Simulation summary

BaSnF6 (space group Fm-3m), -1.6% biaxial strain in the (111) plane by DFT-PBEsol → computed band gap Eg 5.90 eV
Bi4Sb2Se3 (space group P-3m1) by TASK → effective mass of electrons 0.12 m_e
calcium zinc oxide (Ca₄ZnO₅) (space group I4, tetragonal), +1.5% biaxial strain in the (001) plane by DFT-PBEsol → energy relative to the unstrained structure 4.143 meV/atom, avg. in-plane stress (+ = tension) 3.582 GPa
Zr-Cu-Al compound ZrCuAl (space group Imma, orthorhombic) by DFT (LDA) → near-Fermi-level density of states (DOS, window half-width ≈ 0.2 eV) 1.186 states/eV per atom
scandium indium bromide (ScInBr₆) (space group Fm3̄m, cubic) by MS2 → ΔHf -1.22 eV atom⁻¹
ordered Zr₀.₇₅Ti₀.₂₅Sb (space group P6̄m2, hexagonal), P-6m2 order with 50% unlike pairs by DFT-HSE06 (remark: doubtful: it includes the strain energy of another functional's geometry) → E − E(P3m1 ordering) 0.002 meV/atom
Co-Ru-Cu compound Co₃Ru₂Cu₂ (space group C2/m, monoclinic) by DFT-PBEsol → ΔHf 0.19 eV atom⁻¹
Co2AlSn2 (space group P-3m1) by MS0 → ΔHf -0.21 eV atom⁻¹
ordered Pb₃Mg₂Se₂Te₀.₅S₂.₅ (space group Pm, monoclinic) by PET-MAD-S 1.6 (machine-learned potential) → lowest zone-centre optic mode frequency (negative when imaginary) 30.58 cm-1
ordered TiS₀.₄Se₀.₈Te₀.₈ (space group P3m1, trigonal) by rev-vdW-DF2 → crystallographic density Dx 5.412 g/cm3, average distance from each atom to its closest neighbor 2.591 Å, lattice parameter a 3.574 Å, c-axis length 31.34 Å, average distance from the Ti site to its 6 nearest neighbors 2.618 Å
Au-In-Sn compound Au₄In₃Sn₃ (space group P3m1, trigonal) by PET-OMat-S (machine-learned potential) → lowest zone-centre optic mode frequency (negative when imaginary) 28.71 cm-1
cesium rhenium fluoride (CsReF₆) (space group R3̄m, rhombohedral) by AM05+SOC → maximum spin magnetic moment on a single atom 1.436 Bohr magnetons, max. abs. orbital moment on a single atom 0.666 Bohr magnetons
Mn-Rh-Cu compound Mn₂Rh₅Cu (space group I4/mmm, tetragonal), at 4 GPa by DFT-PBEsol (remark: not the ground state) → computed band gap Eg 0.00 eV
C₈H₁₄O₄ (space group P1, triclinic) by rVV10 → maximum first-shell C–neighbour separation r_max 1.542 Å
Mg-Y-In compound Mg₂Y₃In (space group P3̄m1, trigonal) by WC → near-Fermi-level density of states (DOS, window half-width ≈ 0.2 eV) 0.934 states/eV per atom
C₆H₁₄AgN₄O₁₂ (space group P1̄, triclinic), -1% biaxial strain in the (001) plane by rVV10 (remark: doubtful: the average over energy may be far from the value at the Fermi level itself, and can even change the other way) → near-Fermi-level density of states (DOS, window half-width ≈ 0.4 eV) 0.103 states/eV per atom